fluorinated m-ZrO₂(1̄11) with 18.0 F/nm², reaction Zr* + 4 F* + 4 HI(g) → Zr vacancy + ZrI4(g) + 4 HF(g) at a top Zr atom (originally bonded to 6 F; already out on the surface, 6.4 Å from its lattice site), in a rebuilt form of the surface, 1.33 nm² cell
functional: RPBE//r²SCAN+rVV10
remark: r2SCAN+rVV10 missed its lab check on which materials etch; the surface has many rebuilt forms, and lower ones may exist; the surface is metastable, as it has a lower form
overall energy of reaction per atom etched: 2.30 eV